Relaxed structures from a DFT study of a Ge vacancy near the interface of HfO2/SiO2 on Si0.75Ge0.25(001) strained to Si

They can include metastable forms and reference structures, such as a clean host or a free molecule. Learned potentials proposed many of the starting structures, and made any amorphous part.

A periodic cell (Ge21H4Hf33O130Si100, charge +2), relaxed in r2SCAN:
288
Lattice="10.8885 0 0 0 10.8885 0 1.0626 -0.3853 38.1647" pbc="T T T"
O 2.828 2.725 0.165
Si 4.037 3.821 0.227
O 8.324 8.121 0.186
Si 9.491 9.252 0.183
Si 2.035 7.027 0.281
Si 1.577 1.706 0.354
Si 7.224 6.956 0.388
Si 4.093 9.384 0.364
Si 7.506 1.764 0.494
Si 9.192 3.477 0.56
Si 0.274 8.138 1.482
Ge 2.776 0.015 1.615
Si 8.55 0.029 1.645
Si 5.672 2.738 1.611
Si 3.053 5.457 1.649
Ge 8.303 5.335 1.71
Ge 5.629 8.126 1.691
Ge 0.07 2.608 1.909
Si 4.264 1.366 2.942
Si 9.841 6.767 2.908
Ge 1.531 4.185 3.015
Ge 7.005 9.695 2.975
Si 6.917 4.057 3.123
Si 4.321 6.766 3.111
Si 1.46 9.473 3.052
Si 9.75 1.114 3.341
Ge 8.241 8.015 4.178
Si 5.577 0.064 4.399
Ge 2.879 2.693 4.372
Si 8.35 2.694 4.433
Si 0.189 5.513 4.445
Si 2.928 8.18 4.363
Si 5.628 5.425 4.497
Si 0.146 10.552 4.771
Si 6.965 1.379 5.745
Si 1.525 6.919 5.734
Si 1.522 1.303 5.824
Si 4.214 4.09 5.77
Si 9.722 4.1 5.769
Si 7.001 6.814 5.829
Si 4.264 9.554 5.77
Si 11.053 8.446 6.908
Ge 8.356 0.021 7.117
Si 8.43 5.516 7.149
Si 2.979 0.076 7.174
Si 0.201 2.749 7.153
Ge 5.615 2.76 7.173
Ge 2.873 5.518 7.16
Si 5.642 8.218 7.154
Si 9.75 7.008 8.407
Si 9.724 1.39 8.5
Si 1.522 4.141 8.531
Ge 7.01 4.179 8.531
Si 4.303 6.843 8.524
Ge 1.528 9.607 8.479
Si 7.006 9.559 8.529
Si 4.289 1.416 8.586
Si 11.074 5.574 9.838
Si 11.028 0.039 9.899
Si 5.687 0.079 9.918
Ge 8.336 2.741 9.945
Si 2.935 2.841 9.894
Si 5.623 5.51 9.943
Ge 2.931 8.201 9.917
Si 8.368 8.23 9.904
Si 1.549 1.436 11.113
Si 9.702 4.201 11.212
Si 4.363 9.591 11.244
Si 4.303 4.147 11.346
Si 1.541 6.842 11.291
Si 6.997 6.867 11.26
Si 9.686 9.582 11.332
Si 6.994 1.375 11.387
Ge 2.956 0.148 12.491
Ge 11.052 2.733 12.506
Ge 8.326 5.508 12.685
Si 2.962 5.572 12.68
Ge 5.679 8.227 12.726
Si 11.084 8.211 12.661
Si 8.331 0.009 12.786
Si 5.654 2.768 12.758
Si 1.643 9.623 13.84
Ge 1.554 4.119 13.87
Si 9.762 1.369 14.025
Si 4.28 1.363 14.063
Si 9.74 6.882 14.065
Si 6.981 4.131 14.153
Si 4.227 6.945 14.159
Ge 7.025 9.561 14.337
Si 2.627 2.542 15.224
Si 10.914 5.248 15.239
Si 0.534 0.204 15.271
Si 8.704 2.989 15.326
Si 3.242 8.8 15.34
Si 5.819 5.783 15.446
Si 5.044 10.454 15.395
Si 8.246 7.862 15.626
O 1.552 1.407 15.692
O 9.81 4.131 15.768
O 7.045 6.786 15.834
H 0.803 5.858 16.334
O 8.177 2.196 16.643
O 3.043 3.337 16.561
O 11.173 10.257 16.654
H 5.293 0 16.797
O 2.448 8.668 16.787
O 5.1 5.444 16.857
O 8.883 8.09 17.111
Si 1.252 9.386 17.662
O 6.462 3.566 17.968
Si 2.575 3.403 18.122
O 10.024 5.924 18.13
Si 7.842 2.729 18.151
O 1.051 4 18.208
Si 5.31 4.665 18.264
O 11.199 8.271 18.345
Si 9.771 7.508 18.364
O 9.21 3.488 18.616
O 2.664 1.918 18.718
O 3.82 4.237 18.768
Si 10.486 4.507 18.806
O 1.946 10.297 18.791
O 7.414 1.526 19.111
O 5.961 5.57 19.429
Si 2.052 0.775 19.675
O 8.989 7.746 19.78
O 11.438 1.287 20.032
O 6.647 10.083 20.121
Si 7.512 0.557 20.401
O 10.709 4.75 20.369
O 9.112 0.275 20.558
O 2.919 0.573 21.011
Si 6.383 5.192 20.958
Si 10.37 1.039 21.201
O 7.825 4.528 21.215
Si 9.182 7.999 21.383
Hf 5.984 8.813 21.466
O 5.274 4.162 21.573
O 6.379 6.668 21.651
O 10.363 8.956 21.718
O 7.064 1.217 21.794
O 3.241 5.755 21.81
O 10.015 2.424 22.041
Hf 9.703 4.467 21.992
O 4.139 8.228 22.029
O 9.304 6.585 22.226
O 7.845 8.586 22.204
O 2.848 3.137 22.306
Si 3.88 4.364 22.34
O 1.54 7.696 22.295
O 11.018 0.28 22.479
Si 3.003 7.182 22.519
O 5.372 10.285 22.725
Hf 3.14 1.032 22.933
O 11.283 4.814 23.294
Hf 0.682 9.231 23.27
O 2.57 9.957 23.431
Hf 7.566 6.641 23.489
Hf 6.567 0.85 23.688
O 4.889 1.955 23.737
O 1.579 1.811 23.874
O 3.83 4.597 23.997
O 6.46 5.008 23.971
Hf 10.423 1.537 24.105
O 8.849 4.86 24.093
O 8.397 1.982 24.155
O 3.333 7.204 24.195
O 5.866 7.614 24.192
Hf 1.837 3.825 24.322
Hf 4.423 9.193 24.279
O 11.45 7.823 24.806
Hf 10.418 6.027 24.886
O 8.718 7.445 24.942
O 10.629 10.601 24.883
O 6.209 10.143 25.038
Hf 5.026 5.919 25.137
O 3.703 0.329 25.21
Hf 7.491 3.603 25.167
O 10.988 3.068 25.406
O 1.367 5.473 25.618
O 6.569 1.666 25.697
Hf 4.528 2.193 25.874
O 2.702 3.006 26.048
O 5.574 4.006 26.083
Hf 2.142 7.31 26.158
O 3.702 8.765 26.18
O 6.686 6.262 26.48
O 3.745 6.015 26.662
O 8.596 9.756 26.672
O 9.774 5.98 26.762
Hf 6.813 -0.259 26.903
Hf 8.285 7.574 26.937
Hf 10.513 10.415 26.935
O 1.445 0.77 27.011
O 1.265 9.109 27.02
O 7.979 3.742 27.064
Hf 3.009 10.466 27.055
O 9.913 1.446 27.186
Hf 0.922 2.708 27.301
O 4.673 0.884 27.509
O 6.488 8.805 27.713
Hf 6.491 4.903 28.046
O 1.919 6.885 28.222
O 9.958 7.923 28.179
O 7.249 1.115 28.344
O 10.372 3.897 28.365
Hf 8.858 2.479 28.528
O 2.225 3.773 28.477
O 4.887 3.652 28.613
Hf 3.359 5.459 28.641
O 8.009 6.151 28.709
Hf 9.941 5.841 28.898
O 5.204 6.377 29.004
O 2.759 9.696 29.015
O 10.607 10.318 29.026
Hf 0.82 8.497 29.123
Hf 5.578 1.858 29.352
O 0.906 1.852 29.52
Hf 5.755 8.316 29.54
O 7.277 3.445 29.563
O 5.383 10.461 29.814
O 3.712 1.486 30.067
O 11.048 6.925 30.278
O 9.25 1.851 30.432
Hf 2.343 2.952 30.354
O 2.883 5.102 30.538
O 7.368 8.194 30.529
Hf 10.881 0.472 30.734
Hf 3.579 10.339 30.671
O 9.521 4.628 30.923
O 0.922 9.345 31.037
O 4.394 8.451 31.056
O 5.846 2.457 31.407
Hf 7.913 3.213 31.54
O 1.929 0.837 31.778
O 1.051 3.669 31.827
Si 10.569 4.479 32.132
Si 7.698 8.394 32.096
O 3.503 3.37 32.227
O 7.057 4.895 32.237
Hf 11.149 7.846 32.271
O 9.875 0.066 32.44
O 2.382 7.195 32.424
O 9.159 7.837 32.376
O 7.443 9.94 32.482
Hf 2.505 5.166 32.601
Si 4.821 2.574 32.672
O 7.814 1.7 32.825
O 11.222 5.798 32.789
O 6.493 7.57 32.917
O 3.202 9.817 32.872
Si 8.404 0.228 33.079
O 4.237 1.109 33.087
O 4.714 5.923 33.109
Hf 4.048 7.936 33.1
Si 2.73 0.452 33.157
Si 6.363 5.918 33.237
O 9.77 3.57 33.259
O 5.425 3.287 34.021
O 11.204 8.687 34.09
O 1.913 0.749 34.493
O 2.422 5.163 34.583
O 8.271 0.032 34.714
O 7.186 5.808 34.657
Si 9.982 3.41 34.901
O 3.415 7.591 34.988
O 11.504 2.863 35.276
O 9.261 7.436 35.425
O 3.483 2.493 35.549
O 8.806 2.474 35.477
Si 5.107 2.753 35.531
O 9.633 4.875 35.49
Si 10.763 8.103 35.506
Si 1.945 1.927 35.605
Si 8.483 6.029 35.605
Si 2.439 6.424 35.579
Si 7.815 1.205 35.715
O 6.202 1.539 35.705
O 11.828 6.96 35.928
O 5.425 3.744 36.808
O 10.8 9.19 36.77
O 1.831 1.245 37.092
O 2.864 5.846 37.063
O 7.846 5.977 37.118
O 8.132 0.718 37.233
H 5.827 9.624 37.363
H 10.882 3.504 37.454
O 4.124 7.843 38.033

A periodic cell (Ge21H4Hf33O130Si100, charge +2), relaxed in r2SCAN:
288
Lattice="10.8885 0 0 0 10.8885 0 1.0626 -0.3853 38.1647" pbc="T T T"
O 2.832 2.811 0.129
Si 4.059 3.884 0.206
O 8.313 8.139 0.184
Si 9.478 9.276 0.179
Si 1.598 1.776 0.311
Si 2.025 7.061 0.263
Si 4.13 9.389 0.261
Si 7.204 6.981 0.386
Si 7.502 1.794 0.461
Si 9.159 3.547 0.467
Ge 2.875 0.083 1.503
Si 0.268 8.151 1.468
Si 8.513 0.06 1.645
Si 5.692 2.786 1.609
Si 3.083 5.515 1.649
Ge 8.3 5.357 1.718
Ge 5.609 8.186 1.689
Ge 0.07 2.752 1.811
Si 4.318 1.384 2.929
Si 9.811 6.77 2.874
Si 1.561 9.558 2.896
Ge 1.575 4.227 3.01
Ge 7.05 9.625 3.002
Si 4.331 6.803 3.136
Si 9.755 1.284 3.205
Si 6.919 4.089 3.151
Ge 8.479 8.142 4.348
Si 2.878 8.227 4.346
Si 5.613 0.048 4.416
Ge 2.948 2.733 4.392
Si 0.188 5.558 4.43
Si 0.292 10.81 4.442
Si 8.355 2.727 4.469
Si 5.668 5.482 4.546
Si 1.26 7.195 5.724
Si 1.584 1.332 5.804
Si 7.045 1.309 5.78
Si 9.753 4.144 5.79
Si 4.209 4.174 5.804
Si 7.092 6.849 5.826
Si 10.122 9.188 5.754
Si 4.246 9.54 5.771
Ge 2.735 5.66 7.12
Ge 8.544 10.706 7.098
Si 0.216 2.737 7.17
Ge 5.614 2.718 7.161
Si 8.569 5.637 7.227
Si 5.663 8.2 7.173
Si 2.797 10.764 7.219
Si 9.746 1.34 8.505
Si 1.536 4.142 8.535
Ge 7.063 4.19 8.516
Si 4.285 6.834 8.524
Si 7.045 9.525 8.55
Si 4.223 1.303 8.555
Si 9.992 7.082 8.65
Ge 1.212 9.22 8.55
Si 5.69 0.027 9.909
Si 10.993 -0.044 9.94
Ge 8.357 2.691 9.938
Si 2.944 2.793 9.878
Si 5.624 5.473 9.936
Si 11.117 5.485 9.973
Ge 2.911 8.156 9.972
Si 8.389 8.202 9.977
Si 1.558 1.365 11.091
Si 4.31 4.098 11.348
Si 9.694 4.126 11.257
Si 6.99 6.819 11.275
Si 4.36 9.559 11.253
Si 6.989 1.343 11.387
Si 1.586 6.779 11.385
Si 9.659 9.563 11.417
Ge 2.952 0.101 12.529
Ge 11.052 2.639 12.539
Si 2.992 5.503 12.739
Ge 8.324 5.46 12.724
Si 11.087 8.171 12.701
Si 8.302 -0.013 12.837
Si 5.657 2.727 12.768
Ge 5.674 8.188 12.755
Ge 1.55 4.049 13.883
Si 1.638 9.581 13.878
Si 4.283 1.325 14.084
Si 9.762 1.317 14.067
Si 9.74 6.838 14.089
Si 6.975 4.088 14.177
Si 4.235 6.907 14.195
Ge 7.011 9.518 14.369
Si 0.534 0.155 15.325
Si 2.622 2.493 15.262
Si 10.921 5.2 15.261
Si 8.709 2.953 15.359
Si 3.241 8.762 15.381
Si 5.04 10.42 15.433
Si 5.829 5.751 15.484
O 1.557 1.354 15.742
Si 8.255 7.821 15.66
O 9.814 4.093 15.796
O 7.067 6.734 15.879
H 0.826 5.805 16.347
O 3.045 3.306 16.585
O 8.175 2.164 16.673
O 11.172 10.21 16.704
H 5.292 -0.03 16.833
O 2.451 8.628 16.828
O 5.087 5.421 16.883
O 8.9 8.068 17.134
Si 1.26 9.344 17.71
O 6.471 3.559 17.982
Si 2.578 3.371 18.147
O 10.025 5.891 18.138
Si 7.841 2.709 18.178
O 1.054 3.968 18.229
Si 5.309 4.644 18.291
Si 9.776 7.474 18.391
O 11.21 8.226 18.39
O 9.215 3.458 18.639
O 2.67 1.883 18.733
O 3.822 4.205 18.795
Si 10.489 4.48 18.826
O 1.955 10.262 18.83
O 7.396 1.512 19.133
O 5.957 5.559 19.446
Si 2.057 0.749 19.702
O 8.984 7.714 19.797
O 11.443 1.266 20.045
O 6.648 10.064 20.134
Si 7.51 0.538 20.417
O 10.714 4.739 20.384
O 9.113 0.265 20.56
O 2.925 0.557 21.035
Si 6.386 5.183 20.974
Si 10.369 1.027 21.211
O 7.828 4.517 21.221
Si 9.185 7.986 21.397
Hf 5.984 8.801 21.486
O 5.276 4.152 21.587
O 6.385 6.66 21.662
O 10.368 8.945 21.714
O 7.069 1.198 21.811
O 3.242 5.745 21.815
O 10.015 2.414 22.046
Hf 9.703 4.456 22.007
O 4.134 8.218 22.018
O 9.309 6.575 22.242
O 7.851 8.577 22.218
O 2.85 3.126 22.317
Si 3.881 4.355 22.349
O 1.538 7.685 22.3
O 11.009 0.268 22.491
Si 3.002 7.174 22.521
O 5.367 10.279 22.738
Hf 3.145 1.024 22.957
O 11.285 4.808 23.3
Hf 0.681 9.221 23.275
O 2.568 9.944 23.442
Hf 7.57 6.639 23.502
Hf 6.568 0.841 23.704
O 4.896 1.956 23.747
O 1.576 1.803 23.881
O 3.829 4.592 24.005
O 6.46 5.006 23.972
Hf 10.421 1.527 24.118
O 8.851 4.855 24.101
O 8.396 1.976 24.161
O 3.336 7.201 24.196
O 5.866 7.615 24.188
Hf 1.836 3.818 24.329
Hf 4.42 9.188 24.289
O 11.452 7.817 24.81
Hf 10.42 6.022 24.893
O 8.724 7.446 24.948
O 10.626 10.591 24.89
Hf 5.026 5.917 25.137
O 6.205 10.139 25.051
O 3.7 0.33 25.206
Hf 7.49 3.599 25.169
O 10.987 3.066 25.411
O 1.37 5.469 25.623
O 6.571 1.663 25.708
Hf 4.531 2.195 25.882
O 2.703 3.001 26.053
O 5.575 4.006 26.082
Hf 2.142 7.308 26.163
O 3.701 8.764 26.186
O 6.688 6.263 26.474
O 3.747 6.016 26.663
O 8.59 9.759 26.678
O 9.778 5.982 26.766
Hf 6.806 -0.259 26.917
Hf 8.285 7.578 26.942
Hf 10.507 10.411 26.942
O 1.44 0.768 27.008
O 1.264 9.109 27.021
O 7.982 3.746 27.062
Hf 3.004 10.467 27.056
O 9.909 1.445 27.184
Hf 0.922 2.707 27.307
O 4.674 0.88 27.509
O 6.486 8.799 27.713
Hf 6.494 4.907 28.043
O 1.922 6.887 28.224
O 9.96 7.931 28.177
O 7.251 1.118 28.35
O 10.374 3.9 28.362
Hf 8.86 2.483 28.528
O 2.227 3.775 28.477
O 4.889 3.652 28.603
Hf 3.361 5.46 28.641
O 8.009 6.158 28.704
Hf 9.941 5.844 28.901
O 5.206 6.374 29.003
O 2.755 9.704 29.015
O 10.604 10.322 29.029
Hf 0.821 8.502 29.126
Hf 5.581 1.867 29.352
O 0.907 1.855 29.511
Hf 5.753 8.313 29.54
O 7.28 3.456 29.557
O 5.387 10.463 29.808
O 3.715 1.492 30.062
O 11.049 6.932 30.277
O 9.255 1.866 30.432
Hf 2.341 2.955 30.354
O 2.886 5.105 30.535
O 7.37 8.192 30.523
Hf 10.882 0.479 30.735
Hf 3.584 10.345 30.666
O 9.52 4.65 30.902
O 4.388 8.454 31.048
O 0.918 9.354 31.039
O 5.842 2.482 31.396
Hf 7.912 3.228 31.538
O 1.933 0.85 31.767
O 1.043 3.68 31.814
Si 10.563 4.494 32.113
Si 7.694 8.401 32.089
O 3.492 3.374 32.228
O 7.06 4.915 32.228
Hf 11.146 7.857 32.274
O 9.869 0.078 32.436
O 2.376 7.205 32.419
O 9.155 7.846 32.375
O 7.439 9.95 32.462
Hf 2.498 5.177 32.597
Si 4.82 2.591 32.663
O 7.801 1.707 32.809
O 11.216 5.806 32.783
O 6.485 7.584 32.91
O 3.206 9.832 32.863
Si 8.394 0.237 33.067
Si 2.739 0.468 33.146
O 4.248 1.12 33.074
O 4.708 5.933 33.096
Hf 4.043 7.945 33.097
O 9.748 3.582 33.228
Si 6.357 5.931 33.229
O 5.431 3.317 34
O 11.203 8.699 34.088
O 1.921 0.776 34.476
O 2.414 5.177 34.576
O 8.249 0.042 34.699
O 7.169 5.829 34.653
Si 9.966 3.425 34.872
O 3.41 7.601 34.979
O 11.496 2.888 35.231
O 8.796 2.483 35.448
O 9.256 7.453 35.416
O 3.482 2.543 35.517
Si 5.109 2.792 35.513
O 9.615 4.892 35.453
Si 10.758 8.117 35.505
Si 1.946 1.969 35.572
Si 8.472 6.049 35.595
Si 2.434 6.435 35.577
Si 7.795 1.221 35.694
O 6.185 1.563 35.681
O 11.824 6.974 35.926
O 5.448 3.787 36.781
O 10.788 9.207 36.763
O 1.84 1.294 37.059
O 2.87 5.854 37.055
O 7.844 5.997 37.111
O 8.1 0.74 37.213
H 5.873 9.539 37.222
H 10.77 3.628 37.348
O 4.078 7.899 37.993

A periodic cell (Ge21H4Hf33O130Si100, charge +1, net moment 1 μB), relaxed in r2SCAN:
288
Lattice="10.8885 0 0 0 10.8885 0 1.0626 -0.3853 38.1647" pbc="T T T"
O 2.813 2.724 0.145
Si 4.024 3.818 0.235
O 8.316 8.104 0.15
Si 9.476 9.243 0.203
Si 2 7.028 0.296
Si 1.563 1.706 0.365
Si 7.206 6.952 0.394
Si 4.048 9.377 0.354
Si 7.498 1.751 0.516
Si 9.168 3.48 0.577
Si 0.242 8.119 1.515
Ge 2.755 0.014 1.623
Si 5.66 2.734 1.616
Si 3.042 5.459 1.649
Si 8.515 0.002 1.672
Ge 8.304 5.356 1.729
Ge 5.601 8.145 1.655
Ge 10.939 2.607 1.911
Si 4.261 1.354 2.944
Ge 1.528 4.176 3.014
Si 9.793 6.782 2.957
Ge 7.019 9.595 3.002
Si 6.911 4.061 3.12
Si 4.325 6.769 3.093
Si 1.442 9.473 3.064
Si 9.741 1.1 3.346
Si 5.59 0.035 4.373
Ge 2.89 2.696 4.372
Si 8.348 2.695 4.426
Si 0.185 5.51 4.432
Si 2.929 8.178 4.356
Ge 8.425 8.168 4.392
Si 5.641 5.447 4.497
Si 0.14 10.553 4.807
Si 6.96 1.37 5.72
Si 1.518 6.918 5.72
Si 1.536 1.313 5.817
Si 4.222 4.106 5.753
Si 9.723 4.101 5.769
Si 7.024 6.829 5.799
Si 4.269 9.552 5.764
Si 11.031 8.471 6.864
Ge 8.358 0.038 7.115
Si 0.207 2.752 7.146
Ge 2.873 5.525 7.15
Si 8.42 5.521 7.136
Si 5.65 8.205 7.138
Si 2.982 0.075 7.169
Ge 5.617 2.759 7.157
Si 9.751 7.013 8.384
Si 9.734 1.395 8.497
Si 1.526 4.145 8.523
Ge 7.014 4.175 8.519
Si 4.305 6.847 8.516
Ge 1.522 9.597 8.457
Si 7.008 9.553 8.514
Si 4.293 1.414 8.576
Si 11.076 5.583 9.821
Si 11.036 0.036 9.887
Si 5.695 0.078 9.905
Ge 8.339 2.743 9.935
Si 2.938 2.842 9.883
Si 5.625 5.507 9.928
Ge 2.93 8.206 9.903
Si 8.373 8.229 9.889
Si 1.552 1.435 11.103
Si 9.706 4.207 11.198
Si 6.998 6.867 11.246
Si 4.362 9.594 11.233
Si 4.306 4.148 11.336
Si 1.543 6.844 11.282
Si 9.689 9.582 11.321
Si 7 1.375 11.378
Ge 2.959 0.149 12.479
Ge 11.055 2.737 12.489
Si 5.657 2.768 12.745
Ge 8.329 5.512 12.668
Si 2.964 5.573 12.669
Ge 5.679 8.227 12.709
Si 11.087 8.213 12.651
Si 8.336 0.011 12.776
Si 1.644 9.627 13.833
Ge 1.558 4.116 13.862
Si 9.767 1.374 14.015
Si 4.284 1.364 14.054
Si 6.984 4.134 14.14
Si 4.231 6.945 14.149
Si 9.741 6.883 14.056
Ge 7.027 9.559 14.324
Si 2.632 2.539 15.212
Si 10.914 5.247 15.222
Si 0.538 0.209 15.258
Si 8.707 2.994 15.311
Si 3.245 8.801 15.326
Si 5.824 5.785 15.431
Si 5.047 10.451 15.38
Si 8.246 7.862 15.613
O 1.559 1.406 15.697
O 9.811 4.133 15.77
O 7.047 6.786 15.841
H 0.796 5.856 16.323
O 8.18 2.204 16.637
O 3.048 3.332 16.558
O 11.172 10.267 16.651
H 5.291 -0.006 16.786
O 5.109 5.438 16.849
O 2.451 8.673 16.782
O 8.882 8.09 17.106
Si 1.254 9.392 17.647
O 6.465 3.562 17.986
Si 7.849 2.729 18.142
Si 2.58 3.403 18.111
O 10.028 5.929 18.14
O 1.056 4.001 18.21
Si 5.312 4.666 18.255
O 11.2 8.279 18.343
Si 9.773 7.516 18.353
O 9.214 3.489 18.62
O 2.666 1.924 18.726
O 3.822 4.239 18.765
Si 10.49 4.508 18.8
O 1.945 10.298 18.789
O 7.433 1.522 19.108
O 5.957 5.572 19.428
Si 2.05 0.775 19.668
O 8.995 7.753 19.778
O 11.436 1.284 20.033
O 6.648 10.085 20.125
Si 7.514 0.56 20.399
O 10.712 4.743 20.368
O 9.11 0.269 20.578
O 2.914 0.573 21.011
Si 6.381 5.191 20.952
Si 10.374 1.037 21.204
O 7.823 4.528 21.219
Si 9.183 7.997 21.38
Hf 5.985 8.809 21.461
O 5.272 4.161 21.575
O 6.376 6.664 21.652
O 10.358 8.955 21.733
O 7.057 1.222 21.791
O 3.239 5.755 21.812
O 10.017 2.421 22.047
Hf 9.705 4.466 21.986
O 4.139 8.227 22.033
O 9.304 6.583 22.224
O 7.843 8.581 22.203
O 2.845 3.137 22.308
Si 3.879 4.363 22.339
O 1.54 7.696 22.299
O 11.027 0.28 22.482
Si 3.003 7.182 22.522
O 5.377 10.279 22.725
Hf 3.137 1.031 22.929
O 11.282 4.812 23.297
Hf 0.683 9.23 23.276
O 2.573 9.955 23.434
Hf 7.566 6.636 23.486
Hf 6.566 0.849 23.685
O 4.886 1.95 23.736
O 1.581 1.81 23.878
O 3.829 4.596 23.997
O 6.459 5.005 23.972
Hf 10.424 1.535 24.108
O 8.849 4.859 24.095
O 8.397 1.977 24.156
O 3.333 7.203 24.197
O 5.867 7.61 24.195
Hf 1.837 3.823 24.325
Hf 4.425 9.191 24.28
O 11.45 7.821 24.81
Hf 10.417 6.025 24.888
O 8.716 7.441 24.942
O 10.629 10.599 24.885
O 6.211 10.141 25.038
Hf 5.027 5.916 25.139
O 3.704 0.324 25.215
Hf 7.49 3.6 25.168
O 10.988 3.065 25.409
O 1.366 5.471 25.62
O 6.568 1.665 25.695
Hf 4.527 2.187 25.875
O 2.703 3.003 26.05
O 5.573 4.002 26.083
Hf 2.143 7.307 26.163
O 3.703 8.762 26.182
O 6.686 6.259 26.482
O 3.745 6.012 26.663
O 8.596 9.753 26.674
O 9.774 5.979 26.763
Hf 6.813 -0.261 26.905
Hf 8.286 7.57 26.94
Hf 10.513 10.411 26.94
O 1.446 0.766 27.01
O 1.267 9.106 27.024
O 7.98 3.74 27.064
Hf 3.01 10.461 27.061
O 9.913 1.442 27.188
Hf 0.924 2.704 27.307
O 4.677 0.879 27.51
O 6.485 8.805 27.714
Hf 6.493 4.899 28.049
O 1.925 6.885 28.225
O 9.958 7.922 28.181
O 7.25 1.114 28.343
O 10.373 3.896 28.363
Hf 8.86 2.477 28.533
O 2.226 3.771 28.477
O 4.889 3.65 28.612
Hf 3.362 5.455 28.647
O 8.008 6.15 28.709
Hf 9.94 5.837 28.906
O 5.206 6.374 29.004
O 2.759 9.698 29.023
O 10.607 10.315 29.027
Hf 0.819 8.493 29.131
Hf 5.58 1.857 29.358
O 0.906 1.85 29.515
Hf 5.752 8.314 29.544
O 7.28 3.445 29.563
O 5.388 10.465 29.818
O 3.711 1.486 30.061
O 11.051 6.919 30.277
O 9.254 1.852 30.431
Hf 2.341 2.951 30.357
O 2.885 5.095 30.538
O 7.366 8.192 30.529
Hf 10.882 0.468 30.739
Hf 3.585 10.34 30.679
O 9.522 4.631 30.916
O 0.911 9.341 31.042
O 4.393 8.451 31.054
O 5.841 2.462 31.405
Hf 7.913 3.213 31.548
O 1.926 0.833 31.773
O 1.046 3.666 31.823
Si 10.565 4.477 32.13
Si 7.696 8.387 32.098
O 3.498 3.363 32.227
O 7.053 4.895 32.23
Hf 11.149 7.845 32.289
O 9.87 0.067 32.438
O 2.38 7.19 32.422
O 9.157 7.827 32.367
O 7.445 9.933 32.482
Hf 2.502 5.161 32.611
Si 4.817 2.57 32.674
O 7.805 1.69 32.811
O 11.22 5.794 32.788
O 6.489 7.565 32.915
O 3.193 9.811 32.868
Si 8.4 0.224 33.085
O 4.236 1.096 33.064
O 4.711 5.919 33.104
Hf 4.042 7.929 33.113
Si 2.725 0.447 33.158
O 9.758 3.565 33.247
Si 6.361 5.913 33.24
O 5.421 3.278 34.02
O 11.187 8.692 34.094
O 1.907 0.744 34.488
O 2.423 5.158 34.583
O 8.265 0.033 34.714
O 7.183 5.802 34.653
Si 9.974 3.405 34.899
O 3.406 7.578 34.984
O 11.498 2.855 35.255
O 9.25 7.435 35.411
O 3.477 2.486 35.527
O 8.791 2.472 35.458
Si 5.102 2.748 35.539
O 9.631 4.876 35.47
Si 10.749 8.106 35.518
Si 1.939 1.921 35.609
Si 8.477 6.026 35.613
Si 2.427 6.415 35.592
Si 7.809 1.201 35.728
O 6.196 1.531 35.698
O 11.813 6.95 35.901
O 5.416 3.74 36.807
O 10.801 9.181 36.779
O 1.826 1.241 37.087
O 2.835 5.839 37.071
O 7.842 5.962 37.114
O 8.134 0.719 37.237
H 5.74 9.645 37.343
H 10.84 3.473 37.451
O 4.049 7.863 38.008
